Formula & Space group & Method & Remark & Mixing energy relative to SiO2 and GeO2 in the P6322 structure [meV atom⁻¹] \\
\hline
ordered Si0.75Ge0.25O2 & P3 & MACE-MPA-0 (machine-learned potential) & doubtful: the cell and its end members may not have kept one structure & 4.475 \\